First-principles data

PW6B95-D3(BJ)//ωB97X-D3(BJ) gives gaseous RhH(O)(CO)3 (remark: a species has a lower, rearranged form) an energy of the triplet relative to the singlet of 44.9 kJ/mol.
ωB97M-V//ωB97X-D3(BJ) predicts that gaseous Ni(SiClF2)Cl has an energy of the triplet relative to the singlet of 15.3 kJ/mol.
ωB97M-V//ωB97X-D3(BJ) predicts that gaseous Rh(CH3O)3 has an energy of the triplet relative to the singlet of 30.8 kJ/mol.